Computed values

According to PBEsol, BiYLa2O4Te2 (Amm2, #38) has a V/N of 20.4 Å3/atom. At the r²SCAN0+SOC level, C6Br4O6Ru2 (C2/m, #12) (shear strain of +3.6% between the [100] and [010] directions) shows a calculated E_gap of 4.46 eV. At the PET-OMat-S (machine-learned potential) level, W4Nb2TaAl (C2/m, #12) shows a bulk modulus K of 223 GPa. At the r²SCAN+D3(BJ) level, KF5 (I41/amd, #141) (remark: doubtful: it includes the strain energy of another functional's geometry) shows a formation energy from the elements of -0.98 eV/atom. According to v2-sregTM, RuHfTa6 (Cmmm, #65) has an average DOS within approximately ±0.4 eV of the Fermi level of 0.996 states/eV per atom. At the r²SCAN+rVV10 level, VCa2O4 (Pbam, #55) (FM) (remark: doubtful: it includes the strain energy of another functional's geometry) shows a formation energy from the elements of -3.12 eV/atom. At the SevenNet-l3i5 (machine-learned potential) level, Al2BNP2 (Cm, #8) (remark: without LO-TO splitting) shows a highest-frequency Γ mode without LO–TO splitting of 831 cm^-1. At the r²SCAN+rVV10+SOC level, C4H10F4SnS2 (P21/c, #14) shows a V/N of 10.3 Å3/atom.